Simulation summary

Crystal & Functional & Remark & Segregation energy relative to the same defect in bulk NiAl (negative = favourable) [eV] \\
\hline
diffusion of the interstitial F along the Σ9 (221)[1-10] symmetric tilt grain boundary in CsCl-type NiAl & DFT-PBEsol & not checked against measurements & -2.25 \\